When ordered LiTa0.5Nb0.5O3 (R3) is calculated with PBEsol (remark: doubtful: it includes the strain energy of another functional's geometry), the mixing energy relative to LiNbO3 and LiTaO3 in the R3c structure is 1.893 meV atom⁻¹.